Computed values

Li4ZnN3H3 (space group Imm2, orthorhombic) by r²SCAN -> splitting of the top two valence bands 0.24 eV
Tl3SmBi2S6 (space group C2/m, monoclinic) by r2SCAN+rVV10 -> splitting of the top two valence bands 0.62 eV
diopside (CaMgSi2O6) (space group C2/c, monoclinic) by r²SCAN -> splitting of the top two valence bands 0.06 eV
K2MgZrMo4O16 (space group C2/m, monoclinic) by r²SCAN -> splitting of the top two valence bands 0.11 eV
KHgTlTe (space group F-43m, cubic) by r2SCAN+rVV10 -> splitting of the top two valence bands 0.78 eV
anatase-type SnO2 by r²SCAN -> splitting of the top two valence bands 0.00 eV
RbICl2 (space group R-3m, rhombohedral) by r2SCAN+rVV10 -> splitting of the top two valence bands 0.36 eV
Li4Ra3P4 (space group Immm, orthorhombic) by r²SCAN -> splitting of the top two valence bands 0.15 eV
AgGaGeS4 (space group P1) by r²SCAN -> splitting of the top two valence bands 0.17 eV
Li4Sc3GaS8 (space group R-3m, rhombohedral) by r²SCAN -> splitting of the top two valence bands 0.00 eV
C14H8N6O2 (space group P21/c, monoclinic) by r2SCAN+rVV10 -> splitting of the top two valence bands 0.00 eV
K3AsF6 (space group P21/c, monoclinic) by r²SCAN -> splitting of the top two valence bands 0.00 eV